DFT results

At the r²SCAN+rVV10 level, LaRuSb3 (space group Pbcm) shows a volume of 24.8 Å³/atom.
At the r2SCAN level, LaHfZn2 (space group P4/mmm) shows a unscreened plasma energy of free electrons of 3.69 eV, a least unscreened plasma energy over polarisations of 2.70 eV, a lowest plasmon of 12.97 eV, a plasmonic quality −ε1/ε2 at 633 nm of 0.03, a sunlight absorbed by an opaque piece of 42 % and a daylight through a 10 nm film of 23 %.
According to r2SCAN, LiUNbO6 (space group P2_1/c) has a mean Bader basin volume (Li) of 3.5 Å³, a mean Bader basin volume (U) of 14.3 Å³, a mean Bader basin volume (Nb) of 9.3 Å³ and a mean Bader basin volume (O) of 15.6 Å³.
At the r²SCAN+U level, MgNiAu2O6 (space group C2/c) shows a bulk modulus of 123 GPa.
According to r²SCAN+rVV10, Na3YSb2Te6 (space group C2/m) has an electrons per atom (filled shells, Y 4d) of 1.8, an electrons per atom (filled shells, Sb 5s) of 2.0, a band centre from the valence band top (filled shells, Sb 5s) of -8.46 eV, an electrons per atom (filled shells, Sb 5p) of 2.6, an electrons per atom (filled shells, Te 5s) of 1.8 and a band centre from the valence band top (filled shells, Te 5s) of -10.63 eV.
At the r2SCAN level, ScTi2AuN (space group P4/mmm) shows a nearest neighbours (Ti–N) of 2.06 Å, a nearest neighbours (Sc–N) of 2.18 Å and a nearest neighbours (Sc–Au) of 2.92 Å.
At the r2SCAN level, LiRa2IO6 (space group Fm-3m) shows a field gradient Vzz (Li) of 0.00 ×10²¹ V/m², a field gradient Vzz (Ra) of 0.00 ×10²¹ V/m², a field gradient Vzz (I) of 0.00 ×10²¹ V/m², a field gradient Vzz (O) of 14.5 ×10²¹ V/m², a field gradient's asymmetry (O) of 0.00 and a quadrupole coupling size (O) of 8.98 MHz.
According to r2SCAN, IrSiSe (space group P2_1/c) has an electron density of states mass of 1.3 m_e, an effective density of conduction states at 300 K of 3.8e+19 per cm³, a distance to the next conduction band of 0.16 eV, a hole mass of 0.41 m_e, a hole density of states mass of 1.2 m_e and an effective density of valence states at 300 K of 3.4e+19 per cm³.
According to r2SCAN, Ca2Pt4Ga3Bi (space group P-4m2) has a permittivity at 633 nm (ε1) of -11 and a permittivity at 633 nm (ε2) of 20.
At the r2SCAN level, Mg2Pd2In (space group R-3m) shows a width of hyperbolic range of 0.00 eV and a mean interband ε2 from 800 to 2500 nm of 13.
At the r²SCAN+U level, ZrVO4 (space group P21/c) shows an electron mass (along c) of 0.58 m_e and an electron mass (along b) of 2.3 m_e.
At the r2SCAN level, Sr2Mg4Au3Zn (space group P-4m2) shows a unscreened plasma energy of free electrons of 4.75 eV, a least unscreened plasma energy over polarisations of 3.68 eV, a lowest plasmon of 8.29 eV, a plasmonic quality −ε1/ε2 at 633 nm of 1.2, a sunlight absorbed by an opaque piece of 22 % and a daylight through a 10 nm film of 36 %.
At the r2SCAN level, HfFe4B2 (space group P4_2/mnm) shows an interband ε2 (0.5 eV) of 85, an interband ε2 (0.75 eV) of 48, an interband ε2 (1 eV) of 37, an interband ε2 (1.25 eV) of 31, an interband ε2 (1.5 eV) of 31 and an interband ε2 (2 eV) of 21.
According to r²SCAN+U, V3O4F2 (space group P-1) has a mean Bader basin volume (V) of 7.7 Å³, a mean Bader basin volume (O) of 12.3 Å³ and a mean Bader basin volume (F) of 11.4 Å³.
According to HSE06, CsKNaSb (space group P-3m1) has a computed band gap of 1.04 eV.
According to r²SCAN+rVV10, Ra2MnAs2 (space group Ibam) has an electron mass (along c) of 0.26 m_e, an electron mass (along b) of 0.78 m_e and an electron mass (along a) of 0.79 m_e.